Computed values

Crystal, Symmetry, Functional, E_form [eV per atom]
Rb3CdH5, I4/mcm, DFT-PBEsol, -0.19
CsRbPdH4, Pmmm, SevenNet-l3i5 (machine-learned potential), -0.26